DFT results

## PbCaB₄C₄ in #97, neutral interstitial Ca, 40-atom cell, from the pure elements
AM05 results
remark: doubtful: it includes the strain energy of another functional's geometry
ΔEf: 1.17 eV

## VGaMg₂P₄ in #82, neutral Ga on the vanadium site, 32-atom cell, from the pure elements
r2SCAN+D3(BJ)-ATM results
remark: doubtful: it includes the strain energy of another functional's geometry
ΔEf: 1.28 eV

## Ge₃Si in #156, neutral Si on the Ge site (next to 3 Ge and 1 Si), 36-atom cell, Ge-rich
PET-OMat-S (machine-learned potential) results
ΔEf: -0.08 eV

## Si2CO6 in C2, neutral O vacancy (site 3 of 3), 36-atom cell, from the pure elements
PBEsol results
remark: doubtful
ΔEf: 5.29 eV

## TiZrHfN₃ in #156, neutral Ti on the Hf site, 24-atom cell, from the pure elements
SevenNet-l3i5 (machine-learned potential) results
ΔEf: 0.22 eV

## ScGa4Al3N8 in Pm, neutral N vacancy (site 1 of 8), 32-atom cell, from the pure elements
MACE-MPA-0 (machine-learned potential) results
ΔEf: 2.80 eV

## SbSeBr in #62, neutral Se on the Br site, 24-atom cell, from the pure elements
PBE+D3(BJ) results
ΔEf: 1.82 eV

## Al₃PAs₂ in #119, neutral As on the Al site (next to 4 As), 54-atom cell, from the pure elements
PBEsol results
ΔEf: 2.29 eV